Simulation summary

Within r2SCAN, Hᵢ in cubic O₃Y₂ (Ia3̄, #206) (charge +1, C1 symmetry, local vibrational mode: the 2nd highest of 3, a bend or wag of H across its bond to O) is found to have a harmonic frequency of 1017 1/cm, a harmonic wavenumber with deuterium substituted for the hydrogen atom of the defect of 740 1/cm and a ¹⁸O-labelled mode wavenumber in the harmonic approximation (label replacing one ¹⁶O at 0.99 Å from the H of the defect) of 1015 1/cm.
Within transition-state theory on rev-vdW-DF2//r2SCAN+rVV10, the reaction Ru(tmm)(CO)3 → Ru(tmm)(CO)2* + CO* (Ru(tmm)(CO)3 = tricarbonyl(trimethylenemethane)ruthenium) on bare Ir(111) (1.02 nm² cell, gas at 10 Pa) (remark: this method missed its lab check on sticking probabilities; the adsorbed molecule has a nearly broken bond) is found to have a log10(k/s⁻¹) from the adsorbed state at 250 °C of 6.9.
Within PBEsol on r2SCAN+rVV10 geometries, a free-standing (101) film of 6 cation layers cut from tetragonal (P42/nmc) Hf0.5Zr0.5O2 (indexed on a 3.6 × 3.6 × 5.2 Å cell, Hf and Zr in alternate planes, bare, doped with 2 Y for Hf and 1 O vacancy per 45 Å² cell, dopants in the middle layers) (remark: not checked against measurements; the doped film is only metastable) is found to have a ΔE_sol (host + bixbyite Y₂O₃ → doped host + monoclinic HfO₂) of -0.216 eV per Y and a magnitude of the doping-induced change in the vacuum-level step of 0.43 eV.
A Hᵢ-Zr_Al pair in alpha-Al₂O₃ (R3̄c, #167) (charge -1, C3 symmetry, local vibrational mode: the highest of 2, mainly a stretch of Zr-H) was studied in RPBE at r2SCAN's lattice, where its harmonic frequency equals 2306 1/cm.